First-principles data

## InAl4P5 (R3m, rhombohedral)
PBEsol results
calculated smallest direct gap: 1.964 eV